{"formula": "tetragonal SrTiO3", "sg": "I4/mcm, #140", "case": "neutral oxygen-site vacancy (6-fold site), 40-atom host supercell", "xc": "PBEsol", "mean outward shift of the defect site's first shell of neighbours [Å]": 0.141, "largest shift of a host atom [Å]": 0.161}
{"formula": "HfZrTi2N4", "sg": "I-4m2, #119", "case": "neutral nitrogen-site vacancy (next to 1 Hf, 3 Ti and 2 Zr), 32-atom host supercell", "xc": "PBE", "mean outward shift of the defect site's first shell of neighbours [Å]": 0.053, "largest shift of a host atom [Å]": 0.101}